With DFT-PBE, we obtain for Mo5Si3 in I4/mcm (on the lattice of Mo5Ge3) a nearest-neighbor distance averaged over all atoms of 2.572 Å and an average Si-site bond length (10 nearest neighbors) of 2.689 Å.
With DFT-PBE, we obtain for trigonal Mn₂BiBr in P3m1, trigonal (lattice parameters set to Mn₂BiCl values) a nearest-neighbor distance averaged over all atoms of 2.835 Å and an average Br-site bond length (6 nearest neighbors) of 2.963 Å.
Calculations on rhombohedral Ba₂STe in R-3m, rhombohedral (+1.5% (0001) biaxial strain, out-of-plane dimension fixed) with DFT-r2SCAN yield a nearest-neighbor distance averaged over all atoms of 3.354 Å, a shortest S nearest-neighbour distance of 3.303 Å and a maximum distance from S to its first-shell neighbors of 3.303 Å.
With DFT-PBE, we obtain for rhombohedral Ba₆In₅N in R-3c, rhombohedral (-3.6% (11-20) biaxial strain, out-of-plane dimension fixed) a nearest-neighbor distance averaged over all atoms of 2.861 Å, a shortest N nearest-neighbour distance of 2.724 Å and a maximum distance from N to its first-shell neighbors of 2.762 Å.
With DFT (LDA), we obtain for orthorhombic VHfSi₂ in Pmmm, orthorhombic (lattice parameters set to VTiSi₂ values) a nearest-neighbor distance averaged over all atoms of 2.525 Å and an average Hf-site bond length (12 nearest neighbors) of 2.657 Å.
Calculations on α-cristobalite SiO2 in P41212 (+3.38% shear strain between [110] and [001]) with DFT-PBEsol yield a nearest-neighbor distance averaged over all atoms of 1.619 Å, a shortest Si nearest-neighbour distance of 1.616 Å and a maximum distance from Si to its first-shell neighbors of 1.625 Å.
Calculations on rhombohedral SnSi₄C₅ in R3m, rhombohedral (+2% (10-10) biaxial strain, out-of-plane dimension fixed) with DFT (LDA) yield a nearest-neighbor distance averaged over all atoms of 1.918 Å, a shortest Sn nearest-neighbour distance of 2.062 Å and a maximum distance from Sn to its first-shell neighbors of 2.226 Å.
Calculations on KCo2In9 in P6/mmm (+3% biaxial strain in the (10-10) plane, other dimensions held) with DFT-r2SCAN yield a nearest-neighbor distance averaged over all atoms of 2.826 Å, a shortest K nearest-neighbour distance of 3.868 Å and a maximum distance from K to its first-shell neighbors of 4.511 Å.
With DFT-PBEsol, we obtain for cubic ScPb₂BiS₆ in Fm-3m, cubic (lattice parameters set to ScPb₂TaS₆ values) a nearest-neighbor distance averaged over all atoms of 2.589 Å and an average Bi-site bond length (6 nearest neighbors) of 2.470 Å.
With DFT-PBEsol, we obtain for trigonal Au₃Ag₂ in P-3m1, trigonal (lattice parameters set to Au₃In₂ values) a nearest-neighbor distance averaged over all atoms of 2.793 Å and an average Ag-site bond length (11 nearest neighbors) of 3.059 Å.
With DFT-PBE, we obtain for a sheet of MoS2 a nearest-neighbor distance averaged over all atoms of 2.412 Å, a thickness between the outermost atoms of 3.125 Å, a length of lattice vector a of 3.183 Å and an average S-site bond length (3 nearest neighbors) of 2.412 Å.
With PBE+D3(BJ), we obtain for Cd2AsI in R3m (on the lattice of Cd2AsBr) a nearest-neighbor distance averaged over all atoms of 2.656 Å and an average I-site bond length (4 nearest neighbors) of 3.038 Å.
Calculations on trigonal Sb₃B₅N₈ in P3m1, trigonal (lattice parameters set to Al₃B₅N₈ values) with PBE+D3(BJ) yield a nearest-neighbor distance averaged over all atoms of 1.727 Å and an average Sb-site bond length (first coordination sphere) of 2.134 Å.
With DFT-PBEsol, we obtain for ZrGeO4 in Cmmm (on the lattice of TiGeO4) a nearest-neighbor distance averaged over all atoms of 1.868 Å and an average Zr-site bond length (6 nearest neighbors) of 2.008 Å.
Calculations on a two-dimensional structure of GeGa₂Te₄ with DFT-PBE yield a nearest-neighbor distance averaged over all atoms of 2.809 Å, a thickness between the outermost atoms of 10.15 Å, a length of lattice vector a of 4.083 Å and an average Ga-site bond length (6 nearest neighbors) of 2.905 Å.
Calculations on a two-dimensional structure of ScGe₂SbS₅ (uniaxial ε = +2% along the shortest lattice translation) with DFT-PBE yield a nearest-neighbor distance averaged over all atoms of 2.576 Å, a thickness between the outermost atoms of 12.39 Å, a shortest Ge nearest-neighbour distance of 2.569 Å, a maximum distance from Ge to its first-shell neighbors of 2.918 Å and a lateral strain ε_lat (in-plane) of -0.028 %.